DFT results

gas-phase reaction Sc(Me-amd)3 → Sc(Me-amd)2 + Me-amd, Me-amd: N,N'-dimethylacetamidinato
functional: PBE0-D3(BJ)
shortest Sc-N bond length to the leaving ligand in the reactant: 2.183 angstrom
d_max(Sc-N) to the leaving ligand in the reactant: 2.194 angstrom
Wiberg-Mayer bond order to the leaving group (total): 0.85
Bader charge of the leaving ligand in the reactant: -0.70 e
De to unrelaxed fragments: 501 kJ/mol